Calculated properties

a free-standing (-111) film of 6 cation layers cut from monoclinic (P21/c) ZrO2 (bare, doped with 1 Ti for Zr per 44 Å² cell, dopants in the second cation layer) was studied in r2SCAN+rVV10 (remark: this method missed its lab check), where its Ti segregation energy relative to the film centre (negative if favourable) equals 0.004 eV per Ti.
a free-standing (100) slab of polar orthorhombic (Pca21) HfO2 with 6 cation layers (polar axis c, 1×2 cell, bare, doped with 1 Ti for Hf per 51 Å² cell, dopants in the second cation layer) was studied in r2SCAN on r2SCAN+rVV10 geometries (remark: the same calculation in r2SCAN+rVV10 missed its lab check; the doped film is only metastable with the dopants in the middle), where its Ti segregation energy relative to the film centre (negative if favourable) equals -0.104 eV per Ti.
a free-standing (100) slab of polar orthorhombic (Pca21) Hf0.5Zr0.5O2 with 6 cation layers (polar axis c, Hf and Zr in alternate planes, 1×2 cell, bare, doped with 1 Ti for Hf per 51 Å² cell, dopants in the second cation layer at the face with the lower vacuum level before doping) was studied in PBEsol on r2SCAN+rVV10 geometries (remark: the same calculation in r2SCAN+rVV10 missed its lab check; the doped film is only metastable with the dopants in the middle), where its Ti segregation energy relative to the film centre (negative if favourable) equals -0.007 eV per Ti.